Computed values

Formula	Case	Theory	Remark	Reverse barrier from the adsorbed products [eV]
silicon (110) passivated with hydrogen except at the sites involved	reaction SnH3* + H* → SnH2* + H2(g) (elimination from an adsorbed fragment; the group's H leaves with the other site's H) at two bonded surface atoms (Si-SnH3 and Si-H), 1.25 nm² cell	RPBE//r2SCAN+rVV10	not checked against measurements; the path's product lies well above the lowest	0.11